We ran r2SCAN+D3 on MgFe2O4 [Imma] (remark: D3 may have made this false; the highest polar mode's) and found that its zone-center TO phonon frequency is 678 cm-1.
We ran r2SCANh on zinc-blende ZnS and found that its zone-center TO phonon frequency is 275 cm-1. In the lab, it shows a zone-centre TO phonon of 276 cm⁻¹ (zincblende, 298 K, Raman scattering).
When zinc-blende GaN [F-43m] is calculated with RPBE, the zone-center TO phonon frequency is 503 cm-1. Measurements on GaN (F-43m) find a zone-centre TO phonon of 555 cm⁻¹ (zincblende, 298 K, Raman).
We ran PET-OMat, harmonic, on a structure that the potential relaxed and DFT didn't on B2 caesium iodide and found that its zone-center TO phonon frequency is 45.7 cm-1. In the lab, it shows a zone-centre TO phonon of 62 cm⁻¹ (infrared reflectivity oscillator fit).
When cubic europous fluoride is calculated with optB88-vdW, the zone-center TO phonon frequency is 177 cm-1. When it is measured, the zone-centre TO phonon is 194 cm⁻¹ (fluorite, 298 K).
When rock-salt nickelous oxide is calculated with revPBE+D3 (remark: D3 may have made this false), the zone-center TO phonon frequency is 347 cm-1. Measurements on it find a zone-centre TO phonon of 401 cm⁻¹ (NaCl type).
When CdO (cadmium monoxide) [Fm3̄m] is calculated with HSE06+D3, the zone-center TO phonon frequency is 274 cm-1. In experiments on it, the zone-centre TO phonon is 270 cm⁻¹ (cubic).
We ran MS2 on zinc-blende HgSe [F-43m] and found that its zone-center TO phonon frequency is 113 cm-1. When it is measured, the zone-centre TO phonon is 130 cm⁻¹ (zinc blende, 298 K, resonance Raman scattering).
We ran DFT (PBE) on tetragonal sodium tetrathioantimonate (remark: the highest polar mode's) and found that its zone-center TO phonon frequency is 373 cm-1.
When Al2W3O12 [Pbcn] is calculated with HSEsol (remark: the highest polar mode's), the zone-center TO phonon frequency is 1088 cm-1.
When cubic dimagnesium silicide is calculated with optB86b-vdW, the zone-center TO phonon frequency is 277 cm-1. Experiment gives it a zone-centre TO phonon of 278 cm⁻¹ (infrared absorption maximum).
We ran DFT (PBE) on diamond cubic elemental silicon [Fd3̄m] and found that its zone-center TO phonon frequency is 503 cm-1 and its long-wavelength LO phonon frequency ω_LO is 503 cm-1. When it is measured, the zone-centre TO phonon is 520 cm⁻¹ (bulk, zero pressure, Raman) and the zone-centre LO phonon is 518 cm⁻¹ (300 K).
We ran HSE06 hybrid DFT on wolframite-type magnesium wolframate (remark: the highest polar mode's) and found that its zone-center TO phonon frequency is 896 cm-1.
We ran DFT (PBE) on ZnCr2O4 [Fd-3m] (remark: the highest polar mode's) and found that its zone-center TO phonon frequency is 573 cm-1.
We ran HSE06+D3 on perovskite potassium trifluorocuprate(II) [I4/mcm] (remark: the highest polar mode's) and found that its zone-center TO phonon frequency is 501 cm-1.
We ran DFT (PBEsol) on zinc-blende indium monophosphide [F4̄3m] and found that its zone-center TO phonon frequency is 296 cm-1. Experimentally, it has a zone-centre TO phonon of 307 cm⁻¹ (ZnS structure, infrared reflectivity oscillator fit).
We ran PBEsol, harmonic, on the crystal relaxed again in that on zinc-blende gallium(III) antimonide [F4̄3m] and found that its zone-center TO phonon frequency is 220 cm-1. As measured, it has a zone-centre TO phonon of 230 cm⁻¹ (zincblende).
When rock-salt LiCl [Fm-3m] is calculated with r2SCANh, the zone-center TO phonon frequency is 192 cm-1. Experimentally, it has a zone-centre TO phonon of 191 cm⁻¹ (table mostly at 300 K).
When SiP2O7 [Pa-3] is calculated with B3LYP (remark: the highest polar mode's), the zone-center TO phonon frequency is 1205 cm-1.
When wulfenite (lead molybdenum oxide) is calculated with revPBE+D3 (remark: D3 may have made this false; the highest polar mode's), the zone-center TO phonon frequency is 752 cm-1.
When rock-salt ytterbium(II) sulfide is calculated with r2SCANh, the zone-center TO phonon frequency is 201 cm-1. As measured, it has a zone-centre TO phonon of 203 cm⁻¹ (77 K, IR).
We ran HSE06 hybrid DFT on scheelite-type strontium molybdate(VI) [I4₁/a] (remark: the highest polar mode's) and found that its zone-center TO phonon frequency is 827 cm-1.
We ran r2SCAN+D3 on double perovskite cesium sodium iron chloride [Fm3̄m] (remark: the highest polar mode's) and found that its zone-center TO phonon frequency is 252 cm-1.
When trippkeite (copper(II) metaarsenite) is calculated with PBE+D3 (remark: the highest polar mode's), the zone-center TO phonon frequency is 710 cm-1.
We ran PBE+U on zircon-type neodymium orthovanadate (remark: the highest polar mode's) and found that its zone-center TO phonon frequency is 778 cm-1.
We ran revTPSS on cubic SrF2 [Fm-3m] and found that its zone-center TO phonon frequency is 208 cm-1. Experimentally, SrF2 (Fm-3m) has a zone-centre TO phonon of 217 cm⁻¹ (fluorite, F1u mode, infrared).
When carobbiite (potassium fluoride) is calculated with HSEsol, the zone-center TO phonon frequency is 187 cm-1. In the lab, it shows a zone-centre TO phonon of 190 cm⁻¹ (cubic).
When CsCl-type thallium monochloride is calculated with r2SCAN+D4, the zone-center TO phonon frequency is 49.3 cm-1. In the lab, TlCl (Pm-3m) shows a zone-centre TO phonon of 63.71 cm⁻¹.
When pyrochlore neodymium zirconium oxide is calculated with HSE06+D3 (remark: the highest polar mode's), the zone-center TO phonon frequency is 518 cm-1.
When zinc-blende GaP [F-43m] is calculated with PET-MAD, harmonic, on a structure that the potential relaxed and DFT didn't, the zone-center TO phonon frequency is 349 cm-1. Measurements on it find a zone-centre TO phonon of 367 cm⁻¹ (300 K).
We ran AM05 on zinc-blende gallium monoarsenide and found that its zone-center TO phonon frequency is 261 cm-1. Measurements on it find a zone-centre TO phonon of 269 cm⁻¹ (zincblende, 300 K, high-resistivity, oscillator fit to infrared data).
We ran DFT-LDA on BN (boron nitride) [F4̄3m] and found that its zone-center TO phonon frequency is 1068 cm-1. Measurements on it find a zone-centre TO phonon of 1055 cm⁻¹ (cubic, polycrystal, Raman scattering).